| crystal | method | N-C distance in the transition state (breaking bond) [Å] | magnitude of the transition state's imaginary frequency (rigid slab) [cm-1] | net Bader charge on the adsorbate in the transition state [e] | zero-point correction to the forward barrier [eV] |
|---|---|---|---|---|---|
| surface step CH3C(CH3)NCCH2* → CH3CCH3* + CH2CN* on aluminum/copper-terminated η2-CuAl(001), cell axes b < c < a | rev-vdW-DF2 | 2.05 | 347 | -1.55 | -0.13 |